Calculated properties

rev-vdW-DF2//r2SCAN+rVV10 gives the reaction Hf(NEtMe)4 → Hf(NEtMe)3* + NEtMe* (Hf(NEtMe)4 = tetrakis(ethylmethylamido)hafnium) at a full inhibitor layer of 3-hexyne (bound by hexyne → C6H9* + ½ H2; 3.2 per nm²), less one molecule per cell, on clean (0001) facet of Ru (1.57 nm² cell) (remark: not checked against measurements; a structure isn't fully relaxed; from a constrained structure, not a true saddle) a transition-state energy (relative to the separated reactants) of 1.94 eV, an activation barrier (from the adsorbed state) of 2.56 eV and a shift of the transition-state energy by the inhibitor (inhibited less uninhibited surface, each at its best site) of 4.26 eV.
ωB97M-V//r2SCAN+rVV10 gives the reaction [C2F3O2]* + Mo(CO)6 → [C2F3O2]Mo(CO)5* + CO at a full inhibitor layer of CF3COOH (bound by CF3COOH + NH2* → C2O2F3* + NH3; 3.4 per nm²) on amorphous Si3N4 with 4.3 NH2 and 4.3 NH per nm² (1.16 nm² cell) (remark: not checked against measurements; its edge-sharing tetrahedra may be unusually reactive; one patch of a glass that a learned potential made; the slab has a lower form) a transition-state energy (relative to the separated reactants) of 0.76 eV, an activation barrier (from the adsorbed state) of 1.46 eV, a reaction energy (from the separated reactants to the adsorbed products) of 0.47 eV and a reaction energy (from the separated reactants to the separated products) of 0.48 eV.
rev-vdW-DF2//r2SCAN+rVV10 gives the reaction [C2F3O2]* + Ru(tmm)(CO)3 → [C2F3O2]Ru(tmm)(CO)2* + CO (Ru(tmm)(CO)3 = tricarbonyl(trimethylenemethane)ruthenium) at a full inhibitor layer of CF3COOH (bound by CF3COOH + OH* → C2O2F3* + H2O; 3.4 per nm²) on a-SiO₂ slab with 4.1 surface OH per nm² (1.45 nm² cell) (remark: not checked against measurements; an unconfirmed saddle; one patch of a glass that a learned potential made; the slab has a lower form) a transition-state energy (relative to the separated reactants) of 1.39 eV and an activation barrier (from the adsorbed state) of 1.89 eV.
optB88-vdW//r2SCAN+rVV10 predicts that the reaction [C3H7O]* + HfCp(NMe2)3 → NMe2* + [C3H7O]Hf(C5H5)(NMe2)2 (HfCp(NMe2)3 = (cyclopentadienyl)tris(dimethylamido)hafnium) at a full inhibitor layer of isopropanol (bound by iPrOH → C3H7O* + ½ H2; 4.0 per nm²), less one molecule per cell, on clean (110) facet of W (1.48 nm² cell) (remark: not checked against measurements; the top may be a constrained point on the way into the layer) has a transition-state energy (relative to the separated reactants) of 0.21 eV.